Simulation summary

Within G0W0@r2SCAN + r2SCAN relaxation energies, Pt on C's site in 3C-SiC (space group F-43m) (remark: spin-orbit coupling matters here, and is left out; less sure for a partly filled d or f shell; a charge may not be stable; not converged with the cell's size; not checked against measurements) is found to have a transition level ε(2+/+) measured from the VBM of 1.89 eV and a transition level ε(+/0) measured from the VBM of 2.16 eV.